crystal & symmetry & case & functional & result & expt. \\
\hline
TaNi$_{3}$Si & Imm2 & ISPIN = 1 & r2SCAN & average volume per atom 12.1 Å³ per atom & - \\
EuNi$_{3}$N$_{3}$ & R$\bar{3}$ & - & r2SCAN & ρ$_{calc}$ 6.73 g cm⁻³; energy relative to the most stable decomposition products 42 meV per atom; cohesive energy E$_{c}$ 4.67 eV atom⁻¹; density of states at the Fermi level 0.44 per eV per atom & - \\
MnFeHfN$_{3}$ & R3m & - & r2SCAN & E$_{f}$ -0.89 eV atom⁻¹ & - \\
MnFeGe$_{2}$ & Cm & - & r2SCAN & average volume per atom 14.7 Å³ per atom & - \\
Li$_{2}$SiF$_{6}$ & P321 & - & r2SCAN & K$_{0}$ 53 GPa & - \\
C$_{12}$H$_{8}$N$_{4}$S$_{2}$ & P2$_{1}$/c & - & HSE06+D3 & calculated minimum direct band gap 1.47 eV; ρ$_{calc}$ 1.61 g cm⁻³ & - \\
Sc$_{7}$Pd$_{3}$H$_{8}$ & P4/mmm & - & r2SCAN & K$_{0}$ 110 GPa & - \\
BaZnSnSe$_{4}$ & I$\bar{4}$ & - & r2SCAN & ρ$_{calc}$ 4.80 g cm⁻³; energy relative to the most stable decomposition products 13 meV per atom; cohesive energy E$_{c}$ 3.54 eV atom⁻¹ & BaZnSnSe4 (orthorhombic): density 5.081 g/cm³ (calculated from X-ray cell) \\
SrFeO(BO$_{3}$) & Pnma & - & r2SCAN+U & G 48 GPa; E 126 GPa & - \\
MnRhO$_{2}$(SeO$_{3}$) & P2$_{1}$/c & - & HSE06+D3 & average volume per atom 11.1 Å³ per atom & - \\
AgRuTaO5 & Imma & - & r2SCAN & ρ$_{calc}$ 8.08 g cm⁻³; energy relative to the most stable decomposition products 127 meV per atom; cohesive energy E$_{c}$ 5.63 eV atom⁻¹ & - \\
Sn8SeS7 & R3 & - & HSE06 & calculated energy band gap 1.52 eV & - \\